First-principles data

compound	space group	case	functional	remark	result
amorphous oxide with a metal composition of In:Ga:Zn = 2:1:1	-	O atom (bonded to 3 In and 1 Ga; 2.96 Å from the defect) at interstitial H (charge -1; as H on metal; nearest metals In at 1.7 Å, In at 2.1 Å, Zn at 2.5 Å, In at 3.2 Å and In at 3.4 Å)	HSE06 on r2SCAN geometries	such values missed their lab check; a learned potential made the glass; usually not the lowest form at this charge; includes a lasting rearrangement of the glass	NQCC C_Q for ¹⁷O 2.43 MHz
gaseous Ru(CO)2(PMe3)	-	name: dicarbonyl(trimethylphosphine)ruthenium	PBE0-D3(BJ)//ωB97X-D3(BJ)	-	electronic energy of the triplet state with respect to the singlet state 0.30 eV
gas-phase dissociative ionization e⁻ + InMe2(OPh) → InMe2⁺ + OPh + 2 e⁻	-	-	ωB97M-V//ωB97X-D3(BJ)	not checked against measurements	thermochemical threshold at 0 K 8.70 eV
La/Al co-doped SrTiO3 perovskite (1 La replacing Sr and 1 Al replacing Ti per 4 f.u.)	-	lowest arrangement found, (111) film at -2% biaxial strain, space group P1, pseudocubic axes a ≤ b ≤ c	PBEsol on r2SCAN+rVV10 geometries	not checked against measurements; for one orientation of the dopants	mean Z*_aa(Sr) 2.58 e; mean Sr BEC along b 2.53 e; average Born effective charge of Sr along the c axis 2.66 e; mean Z*_aa(La) 4.09 e; mean La BEC along b 4.40 e; average Born effective charge of La along the c axis 4.32 e
IGZO	R3m, No. 160	O vacancy, ordered model, O site with 1 Ga and 3 In neighbors, q = +2, defect density 1e20 cm⁻³, without phonon-carrier scattering	r2SCAN + T-matrix and Boltzmann transport	this method missed its lab check on dopants that give free carriers; the defect's scattering is probably a little low; the real, disordered material conducts heat much less well; a lower structure may have been missed; this charge state may not be the stable one	lattice thermal conductivity perpendicular to the c axis at 300 K 22.5 W/mK; phonon thermal conductivity parallel to the c-axis at T = 300 K 17.0 W/mK
pair of bare W(110) and, as its reference, amorphous SiO2 with 4.1 OH/nm²	-	initial uptake of tetrakis(dimethylamido)zirconium after the inhibitor acetic acid (100 Pa; a layer with a one-molecule gap in each cell wherever it stays), p_precursor = 10 Pa	transition-state theory on optB88-vdW//r2SCAN+rVV10 (no better than guessing on published processes)	r2SCAN+rVV10 missed its lab check on sticking probabilities; first steps on ideal surfaces, not a film's selectivity; one patch of a glass that a learned potential made; the slab has a lower form; this approach missed its lab check on selectivity; uptake on SiO2 is rough; uptake on W(110) is rough	log10 of the uptake selectivity for W(110) over SiO2 (ratio of rates) at 150 °C -26.1
iridium	Fm-3m, No. 225	vacancy-mediated Ir self-diffusion jump, migration path of 2.72 Å, initial-to-final site vector (0, 0.5, 0.5) in crystal coordinates	PBEsol + a wind-force scattering model	the same calculation in r2SCAN missed its lab check; the calculated sign isn't robust; its sign is often wrong in transition metals	electromigration wind-force coefficient K, Z*_wind × ρ, with j parallel to the jump vector (negative = force in the direction of electron flow) 23 μΩ cm
the reaction cyclo[CH2CHCHCHCHCH]* → C6H6* + H* on Rh(111)	-	-	RPBE//rev-vdW-DF2	-	energy barrier for the surface reaction from the adsorbed initial state 0.44 eV
zircon-type hafnium orthosilicate	-	Si vacancy, charge +1, spin 3/2, about Cs symmetry, nucleus: O with 2 Hf at 2.06 to 2.12 Å and 1 O at 2.19 Å, with the most spin	DD-PBE0 on HSE06 geometries	this charge is never the stable one; a lower, rearranged state exists; the state is in doubt; the ground state is unsure	isotropic ¹⁷O HFCC -18.8 MHz; electron–nuclear dipolar coupling constant T for ¹⁷O (A∥ = A_iso + 2T) -43.3 MHz; eQV_zz/h at the ¹⁷O nucleus -14.9 MHz; Voronoi spin population of the atom 0.866 electrons
4-layer stack of BN in Ab Bc Ab Bc stacking	-	stacking order: bottom → top, anions: uppercase, applied field: D/ε0 out of plane, positive direction: up, geometry: fixed	HSE06 on r2SCAN+rVV10 geometries	not checked against measurements	out-of-plane electronic sheet polarizability divided by ε_0 (slope of the potential step as a function of field) 8.06 angstrom
(0001) face of beta-Si3N4 bearing 6.0 NH2 and 6.0 NH species per square nanometre	-	Al atom (in AlCl2H5HfN3; bonded to 2 N and 2 Cl) of the adsorbed product of the step Hf-N-H* + AlCl3 → Hf-N-AlCl2* + HCl (earlier: HfCl4 binds at N-H and loses Cl as HCl, then NH3 replaces the grafted group's Cl with NH2, releasing HCl (three times)), surface coverage 0.67 nm⁻²	HSE06 ΔSCF on r2SCAN+rVV10 geometries	not checked against measurements; the product may have lower forms	XPS chemical shift of Al 2p3/2 vs. Al bonded to 3 Cl in AlCl3(g) -5.25 eV
trigonal yttrium oxide fluoride	-	substitutional B impurity at the F site	G0W0@r2SCAN + r2SCAN relaxation energies	a charge may not be stable; an unsure finite-size correction; the carriers may be the host's own; the host's gap may be too narrow; not converged with the cell's size; not checked against measurements	charge-state transition level (3-/4-) referenced to the VBM 6.91 eV